Calculated properties

BaAuSn3 [I4mm]
functional: PBEsol
formation energy: -0.59 eV atom⁻¹